Computed values

Task: estimate the r2SCAN+rVV10 result for Ag(BF4)F2 (C2/m).
Answer: density ρ 3.81 g/cm^3, ΔE vs. competing phases 11 meV per atom and atomisation energy per atom 3.93 eV atom⁻¹

Task: estimate the r2SCAN result for Y8AgSc7O16(O2)8 (Cm).
Answer: density ρ 4.80 g/cm^3, ΔE vs. competing phases 104 meV per atom and atomisation energy per atom 6.14 eV atom⁻¹

Q: What does r2SCAN give for FeCo2Pd6 (P-31m, no. 162)?
A: The density ρ is 10.74 g/cm^3, the ΔE vs. competing phases is 47 meV per atom, the atomisation energy per atom is 4.35 eV atom⁻¹ and the DOS at E_F is 0.70 per eV per atom.

Q: What does r2SCAN+rVV10 give for AuSnF9 (P-3)?
A: The density ρ is 5.81 g/cm^3, the ΔE vs. competing phases is 42 meV per atom and the atomisation energy per atom is 3.09 eV atom⁻¹.

Task: estimate the r2SCAN+U result for La7Ni8AuO16(O2)8 (P1, no. 1).
Answer: density ρ 5.73 g/cm^3 and ΔE vs. competing phases 213 meV per atom

Q: What does r2SCAN give for Sc2HfFe5Co (P-3m1, no. 164)?
A: The density ρ is 7.74 g/cm^3, the ΔE vs. competing phases is 3 meV per atom and the atomisation energy per atom is 4.97 eV atom⁻¹.

Task: estimate the HSE06 result for TbBi2O4Cl (P4/mmm, no. 123).
Answer: density ρ 8.36 g/cm^3 and ΔE vs. competing phases -77 meV per atom

Q: What does r2SCAN give for LiHf2S3 (Fddd, no. 70)?
A: The density ρ is 7.55 g/cm^3, the ΔE vs. competing phases is 136 meV per atom, the atomisation energy per atom is 5.44 eV atom⁻¹ and the DOS at E_F is 0.25 per eV per atom.

Task: estimate the r2SCAN result for CsHfW2Si6N12 (P-62m, no. 189).
Answer: density ρ 5.91 g/cm^3, ΔE vs. competing phases 34 meV per atom, atomisation energy per atom 6.07 eV atom⁻¹ and DOS at E_F 0.14 per eV per atom

Q: What does r2SCAN give for MgThGe3O9 (R-3, no. 148)?
A: The density ρ is 6.58 g/cm^3, the ΔE vs. competing phases is 17 meV per atom and the atomisation energy per atom is 5.71 eV atom⁻¹.

Task: estimate the r2SCAN result for ordered ZnTe0.8Se0.2 (C2, no. 5).
Answer: density ρ 5.57 g/cm^3, ΔE vs. competing phases 11 meV per atom and atomisation energy per atom 2.51 eV atom⁻¹

Q: What does r2SCAN+rVV10 give for MgBr2 (P42/nmc)?
A: The density ρ is 3.30 g/cm^3 and the atomisation energy per atom is 3.19 eV atom⁻¹.
When MgBr2 (P-3m1) is measured, the density is 3.7 g/cm³ (298 K) and the cohesive energy is 3.12 eV per atom (heats of formation).